zinc-blende boron nitride, H–O complex (H_i–O_N), S = 1/2 center, net charge +1, symmetry ~C3v; DD-PBE0 on HSE06 geometries (remark: this charge is never the stable one); spin population summed over all B atoms 0.34 electrons; spin population summed over all H atoms 0.28 electrons; spin population summed over all N atoms 0.15 electrons; spin population summed over all O atoms 0.23 electrons